{"compound": "Ra2GdCu2CoO7", "space_group": "#47", "method": "r2SCAN+U", "volume per atom [Å^3/atom]": 14.1}
{"compound": "VNi6", "space_group": "#166", "method": "r2SCAN", "real dielectric function ε1(633 nm)": -19, "dielectric loss factor ε″ at 633 nm wavelength": 26}
{"compound": "ThPa2Fe", "space_group": "#63", "method": "r2SCAN", "interband contribution to ε2 at 0.5 eV": 152, "interband contribution to ε2 at 0.75 eV": 97, "interband contribution to ε2 at 1 eV": 65, "interband contribution to ε2 at 1.25 eV": 56, "interband contribution to ε2 at 1.5 eV": 46, "interband contribution to ε2 at 2 eV": 35}
{"compound": "Sr3Fe2NbO9", "space_group": "P-3m1", "method": "r2SCAN", "mean combined spin moment of each Fe atom and the polarization it induces [μB]": 4.43}
{"compound": "PdBiSb", "space_group": "P4/nmm", "method": "r2SCAN+rVV10", "density of states at the Fermi energy including spin-orbit interaction [per eV per atom]": 0.29}
{"compound": "Zr2CoIrBi2", "space_group": "#6", "method": "r2SCAN", "minimum Zr–Co interatomic distance [Å]": 2.64, "minimum Co–Bi interatomic distance [Å]": 2.65, "minimum Zr–Ir interatomic distance [Å]": 2.74}
{"compound": "Ca2Au7Zn2", "space_group": "#12", "method": "r2SCAN", "modulus of the zinc nuclear quadrupole coupling e²Qq/h [MHz]": 22.9, "highest ν_NQR(Zn) [MHz]": 6.86}
{"compound": "AlCl4", "space_group": "P-1", "method": "r2SCAN+rVV10", "hole effective mass mh* at 18° from the b* axis [m_e]": 1.7, "hole effective mass at 18° from the a axis [m_e]": 4.3, "hole effective mass perpendicular to the ab plane [m_e]": 14}